SrRuTaO₆ in P312, (112̄2) facet, outermost layer O, subsurface SrRuTaO₄ / r2SCAN / site-projected magnetic moment of the outermost Ru atoms: 0.38 Bohr magnetons